Computed values

We ran RPBE//rev-vdW-DF2 on the H dissociation step SiH2OC(CH3)(CHC(CH3)(O))(ad) → SiHOC(CH3)(CHC(CH3)(O))(ad) + H(ad) on the Si-terminated RhSi(011) slab (MnP-type bulk cell with b < a < c) and found that its E_TS − E_IS, with the adsorbed reactant as initial state is 0.14 eV.